Computed values

r²SCAN+rVV10 predicts that hole self-trapping in monoclinic platinum triiodide (PtI$_{3}$) (space group C2/c) (remark: no self-trapped carrier was found) has an E$_{trap}$ of 0.00 eV.
DFT-r2SCAN predicts that hole self-trapping in tetragonal Zr$_{3}$TiO$_{8}$ (space group I$\bar{4}$2m) has an E$_{trap}$ of 0.44 eV, a level energy relative to the VBM (E − E$_{VBM}$) of 1.48 eV, a lattice deformation energy of 1.04 eV and a hopping barrier of 0.23 eV.
DFT-r2SCAN gives a self-trapped electron in Nb2O5 (space group P1) (remark: no self-trapped carrier was found) an E$_{trap}$ of 0.00 eV.
DFT-r2SCAN predicts that a self-localized electron in rhombohedral BaZr$_{4}$(PO$_{4}$)$_{6}$ (space group R$\bar{3}$) has an E$_{trap}$ of 0.93 eV, an E$_{c}$ − E$_{t}$ of 2.07 eV and a lattice deformation energy of 1.14 eV.
DFT-r2SCAN gives a self-localized electron in monoclinic K$_{2}$Ca$_{6}$Si$_{4}$O$_{15}$ (space group P2/c) an E$_{trap}$ of 0.37 eV, an E$_{c}$ − E$_{t}$ of 3.19 eV and a lattice deformation energy of 2.82 eV.
r²SCAN+rVV10 gives a self-localized electron in tetragonal Bi$_{3}$O$_{2}$S$_{3}$ (space group I4/mmm) (remark: no self-trapped carrier was found) an E$_{trap}$ of 0.00 eV.
r²SCAN+rVV10 predicts that a self-trapped electron in GaPoBr (space group P21/c) (remark: no self-trapped carrier was found) has an E$_{trap}$ of 0.00 eV.
DFT-r2SCAN predicts that a self-localized electron in tetragonal CuHg$_{2}$GaS$_{4}$ (space group I$\bar{4}$) (remark: no self-trapped carrier was found) has an E$_{trap}$ of 0.00 eV.
r²SCAN+rVV10 gives hole self-trapping in monoclinic Cu$_{2}$CdGeTe$_{3}$S (space group Cm) (remark: no self-trapped carrier was found) an E$_{trap}$ of 0.00 eV.
r²SCAN+rVV10 predicts that hole self-trapping in tetragonal AgCd$_{2}$InS$_{4}$ (space group I$\bar{4}$2m) (remark: no self-trapped carrier was found) has an E$_{trap}$ of 0.00 eV.
DFT-r2SCAN gives hole self-trapping in trigonal AlSiO$_{3}$ (space group P$\bar{3}$1m) an E$_{trap}$ of 0.67 eV, a level energy relative to the VBM (E − E$_{VBM}$) of 2.28 eV, a lattice deformation energy of 1.61 eV and a hopping barrier of 0.67 eV.
DFT-r2SCAN gives a self-trapped hole in A-type Y2O3 (space group P-3m1) an E$_{trap}$ of 0.33 eV, a level energy relative to the VBM (E − E$_{VBM}$) of 1.31 eV, a lattice deformation energy of 0.98 eV and a hopping barrier of 0.21 eV.
DFT-r2SCAN gives a self-localized electron in monoclinic Fr$_{2}$ZrW$_{3}$O$_{12}$ (space group C2) an E$_{trap}$ of 0.53 eV, an E$_{c}$ − E$_{t}$ of 1.30 eV, a lattice deformation energy of 0.77 eV and a hopping barrier of 0.08 eV.
DFT-r2SCAN gives hole self-trapping in rhombohedral Al$_{3}$O$_{3}$N (space group R$\bar{3}$m) an E$_{trap}$ of 0.80 eV, a level energy relative to the VBM (E − E$_{VBM}$) of 2.11 eV, a lattice deformation energy of 1.31 eV and a hopping barrier of 0.48 eV.
DFT-r2SCAN predicts that hole self-trapping in triclinic Ca$_{2}$(Se$_{2}$O$_{5}$)(SeO$_{3}$) (space group P$\bar{1}$) has an E$_{trap}$ of 0.82 eV, a level energy relative to the VBM (E − E$_{VBM}$) of 2.37 eV and a lattice deformation energy of 1.55 eV.
DFT-r2SCAN gives hole self-trapping in tetragonal BaSi$_{2}$P$_{2}$ (space group P4$_{2}$mc) (remark: no self-trapped carrier was found) an E$_{trap}$ of 0.00 eV.
r²SCAN+rVV10 gives a self-localized electron in cubic Sm$_{3}$Au$_{3}$Bi$_{4}$ (space group I$\bar{4}$3d) (remark: no self-trapped carrier was found) an E$_{trap}$ of 0.00 eV.
DFT-r2SCAN predicts that a self-localized electron in wurtzite-stannite Cu$_{2}$CdSiS$_{4}$ (remark: no self-trapped carrier was found) has an E$_{trap}$ of 0.00 eV.
DFT-r2SCAN gives a self-localized electron in hexagonal magnesium cyanamide (MgCN$_{2}$) (space group P6$_{3}$/mmc) an E$_{trap}$ of 0.70 eV, an E$_{c}$ − E$_{t}$ of 3.03 eV and a lattice deformation energy of 2.33 eV.
r²SCAN+rVV10 gives a self-trapped hole in BaBi2O4 (space group C2/m) an E$_{trap}$ of 0.50 eV, a level energy relative to the VBM (E − E$_{VBM}$) of 1.43 eV, a lattice deformation energy of 0.93 eV and a hopping barrier of 0.20 eV.
r²SCAN+rVV10 gives a self-localized electron in monoclinic Ge$_{3}$SeS$_{2}$ (space group P2$_{1}$/m) (remark: no self-trapped carrier was found) an E$_{trap}$ of 0.00 eV.
DFT-r2SCAN gives a self-localized electron in monoclinic InGa$_{7}$N$_{8}$ (space group Cm) (remark: no self-trapped carrier was found) an E$_{trap}$ of 0.00 eV.
r²SCAN+rVV10 gives a self-localized electron in hexagonal K$_{6}$Na$_{3}$GaSb$_{4}$ (space group P6$_{3}$/mmc) (remark: no self-trapped carrier was found) an E$_{trap}$ of 0.00 eV.
DFT-r2SCAN gives hole self-trapping in monoclinic SrMgP$_{3}$O$_{2}$N$_{5}$ (space group P2$_{1}$/c) an E$_{trap}$ of 0.43 eV, a level energy relative to the VBM (E − E$_{VBM}$) of 1.17 eV, a lattice deformation energy of 0.74 eV and a hopping barrier of 0.14 eV.